{"compound": "chalcopyrite CuInSe2", "space_group": "I-42d", "system": "temperature: 300", "method": "HSE06", "BTE-calculated κ_latt in the direction of easiest heat flow at 300 K (DFT-HSE06) [W/m-K]": 7.21, "average isotopically pure lattice thermal conductivity at 300 K (BTE, HSE06) [W/m-K]": 6.79, "4ph share of heat-carrying phonon scattering at T = 300 K in HSE06 [%]": 21, "thermal-conductivity-weighted median phonon mean free path at 300 K from HSE06 BTE calculations [nm]": 287.9, "phonon thermal conductivity along a at 300 K from the BTE with HSE06 force constants [W/m-K]": 6.52, "HSE06-BTE κ_l ∥ b at 300 K [W/m-K]": 6.52, "measured": "thermal conductivity 3.7 W/(m K) (298 K)"}
{"compound": "Na5Mg3SbN", "space_group": "#99", "method": "r²SCAN", "net magnetization [Bohr magnetons per atom]": 0.0}